Task: estimate the HSE06 result for the V_C–V_Si pair in zinc-blende silicon carbide (3C polytype, charge -1, spin 1/2, about Cs symmetry, nucleus: C with 4 Si at 1.88 to 1.91 Å, 2.94 Å from the atom with the most spin).
Answer: smallest-magnitude principal value of the ¹³C hyperfine tensor 11.9 MHz, ¹³C hyperfine tensor eigenvalue with the second-largest absolute value 12.2 MHz, largest-magnitude principal value of the ¹³C hyperfine tensor 22.1 MHz and part of the ¹³C hyperfine constant a_iso due to core-electron spin polarization -3.21 MHz